Simulation summary

hydroxylated wurtzite ZnO(10-10) with 3.0 terminal OH, 3.0 bridging OH and 3.0 H2O per nm², C atom (in C3H9Si; bonded to 3 H and Si; one of 3 alike) of the adsorbed product of the step O-H* + SiMe3(NMe2) → O-SiMe3* + HNMe2, surface concentration Γ = 0.75 nm⁻²; r²SCAN+rVV10 (remark: the product may have lower forms); C–H bond length: 1.09 Å; C–Si bond length: 1.87 Å; Δz above the uppermost heavy atom of the adsorbate-free surface: 2.2 Å
4H-SiC (P63mc), P on C's site next to P on Si's site, on the hexagonal site of C and the quasi-cubic site of Si, net spin 1 μB at charge +1 and 0 μB at charge 0; HSE06 hybrid DFT (remark: one charge is never the lowest (negative U); such values missed their lab check); emission linewidth at 0 K for hole capture by the 0 charge state: 0.51 eV
SiO2(101) (α-cristobalite, 4.9 single silanols/nm²), band of the bend of OH bonded to Si and Zr (mixed with the Si-O stretch of OH bonded to Si; one mode per cell) at the reacting site after the step Zr-O-H* + Hf(NMe2)4 → Zr-O-Hf(NMe2)3* + HNMe2 (earlier: ZrCl4 binds at O-H and loses Cl as HCl, then H2O replaces the grafted group's Cl with OH, releasing HCl (three times)), 1.6 nm² supercell; r²SCAN+rVV10 (remark: the product may have lower forms); participation of the named motion in the band: 45 %
monoclinic ZrO2 (P21/c), Cl on O's site next to Mg on Zr's site, charge -2, spin 1/2, on the O site with 3 Zr at a mean 2.09 Å, about C1 symmetry, nucleus: Zr with 7 O at 2.07 to 2.27 Å, 3.18 Å from the atom with the most spin; r²SCAN on HSE06 geometries (remark: not checked against measurements); e²qQ/h (⁹¹Zr): -10.5 MHz